(110) Ti3Nb2C5 surface (space group C2/m), 8.7 Å thick film
functional: DFT (LDA)
density of states within about 0.2 eV of the Fermi level: 0.329 states/eV per atom

ordered Sn0.75Ge0.25S0.25Se1.75 (space group P3m1), substitutional bromine on the selenium site (Br_Se) (site 6 of 7), 1 out of 21
functional: HSE06+D3(BJ)
remark: doubtful: it includes the strain energy of another functional's geometry
substitution energy: -0.16 eV